Computed values

rev-vdW-DF2 gives ScTe3 in Cmcm an E$_f$ of -0.72 eV per atom.
r²SCAN+rVV10 gives TlI in Fm-3m an E$_f$ of -0.70 eV per atom. When TlI (Cmcm) is measured, the formation enthalpy is -123.8 kJ/mol (298 K).
HSE06 gives olivine-type Ca$_2$SiSe$_4$ an E$_f$ of -1.49 eV per atom.
r2SCAN gives GaSiO3 in P-31m an E$_f$ of -2.46 eV per atom.